Simulation summary

Compound; Symmetry; Theory; Density of states within about 0.4 eV of the Fermi level [states/eV per atom]
Cu5Al11 intermetallic; No. 99; TASK; 0.314